DFT results

Ge1 Hf1 O8 Si1 Sn1 [#8] by MACE-MPA-0 (machine-learned potential) => volume 12.0 Å³ per atom
ordered Sn₀.₅Si₀.₅C [#156], neutral Va_{C} (site 1 of 6), 36-atom supercell, referenced to the pure elements by PBE (remark: doubtful: it includes the strain energy of another functional's geometry) => E_form 1.00 eV